1. 3C-SiC, Ag_C center: HSE06 (remark: a further charge may be stable) most positive stable charge state 3 e, q_min (lowest stable charge state) 0.00 e